Crystal & Symmetry & System & Theory & Remark & Result \\
\hline
Ge$_{7}$C & P-43m & - & PET-MAD-S 1.6 (machine-learned potential) & - & lowest optical phonon at the zone centre (negative if imaginary) 98.79 cm⁻¹ \\
V$_{3}$NbC$_{4}$ & P4/mmm & - & rev-vdW-DF2 & - & density of states within about 0.2 eV of the Fermi level 0.552 states/eV per atom \\
K$_{4}$ZnP$_{2}$ & C222$_{1}$ & (001)-plane biaxial strain: +1.5% & r²SCAN & doubtful & hole mass (harmonic mean over directions) 1.512 m_e \\
FeCoNi & P3m1 & under +1.2% shear between [0001] and [1-100] & PET-OMat-S (machine-learned potential) & - & energy relative to the unstrained cell 0.172 meV/atom; shear stress 0.422 GPa \\